First-principles data

compound	case	method	remark	dopant segregation energy ΔE_seg from the middle of the film (negative when favoured) [eV per N]
free-standing ZrO₂ slab (parent phase: tetragonal P42/nmc, orientation: (101), cation layers: 6)	indexed on a 3.6 × 3.6 × 5.2 Å cell, with 2 H2O taken up on each face, doped with 2 N for O and 1 O vacancy per 45 Å² cell, dopants in the outermost cation layer	r2SCAN+rVV10	this method missed its lab check	-1.727